Calculated properties

Compound & Space group & Method & Result \\
\hline
BaLaAuTe3 & Pnma & r2SCAN+rVV10 & mean Bader basin volume (Ba) 27.5 Å³; mean Bader basin volume (La) 23.1 Å³; mean Bader basin volume (Au) 27.4 Å³; mean Bader basin volume (Te) 39.6 Å³ \\
Fe2PtAl & #216 & DFT-r2SCAN & reflectance (450 nm) 47 %; reflectance (550 nm) 52 %; reflectance (633 nm) 60 %; reflectance (650 nm) 60 % \\
Mg3AgBi & #11 & DFT-r2SCAN & permittivity at 633 nm (ε1) -5.4; permittivity at 633 nm (ε2) 24 \\
Ba2MnScSe5 & Cmc21 & r2SCAN+rVV10 & plasma frequency 1.12 eV; rms Fermi velocity 2.24 ×10⁵ m/s; resistivity times mean free path 90.3 ×10⁻¹⁶ Ω m²; lowest plasma frequency 0.43 eV; highest plasma frequency 1.66 eV; resistivity times mean free path along best axis 41.3 ×10⁻¹⁶ Ω m² \\
Ba2TaO4 & #139 & r2SCAN+rVV10 & bulk modulus 39 GPa \\
LaCo2Ni & #160 & DFT-r2SCAN & volume 18 Å³ per atom \\
CaZr4Ir5 & #123 & DFT-r2SCAN & colour CIELAB (L*) 70; colour CIELAB (a*) 9; colour CIELAB (b*) 4; colour CIELAB (C*) 9 \\
SrRhF6 & #225 & DFT-r2SCAN & computed least direct gap 0.50 eV \\
BiInSe2 & #160 & r2SCAN+rVV10 & bulk over shear modulus 2.13; longitudinal sound speed 2.65 km/s; transverse sound speed 1.42 km/s; mean sound speed 1.59 km/s; Debye temperature 154 K; minimum lattice thermal conductivity 0.32 W/(m K) \\
NaLi2MnH6 & #146 & DFT-r2SCAN & mean Bader basin volume (Na) 9.2 Å³; mean Bader basin volume (Li) 3.5 Å³; mean Bader basin volume (Mn) 11.8 Å³; mean Bader basin volume (H) 10.3 Å³ \\
Y6As5 & #12 & r2SCAN+rVV10 & elastic constant (C44) 60.7 GPa; elastic constant (C55) 61.8 GPa; elastic constant (C66) 48.5 GPa; elastic constant (C15) -17.1 GPa; elastic constant (C25) 16.3 GPa; elastic constant (C35) 0.0 GPa \\
TbRu3B2 & #191 & DFT-r2SCAN & resistivity times mean free path along worst axis 12.8 ×10⁻¹⁶ Ω m² \\
LiFeF6 & P42nm & r2SCAN+U & volume 11 Å³ per atom \\
NaOsH2Br8 & #12 & r2SCAN+rVV10 & mean Bader charge (Na) 0.87 e; mean Bader charge (Os) 1.28 e; mean Bader charge (H) 0.20 e; mean Bader charge (Br) -0.32 e \\
Ni5GaB & #123 & DFT-r2SCAN & elastic constant (C11) 293 GPa; elastic constant (C12) 211 GPa; elastic constant (C13) 156 GPa; elastic constant (C33) 334 GPa; elastic constant (C44) 74.9 GPa; elastic constant (C66) 163 GPa \\
LiYOTe & #129 & DFT-r2SCAN & formation energy -2.4 eV per atom \\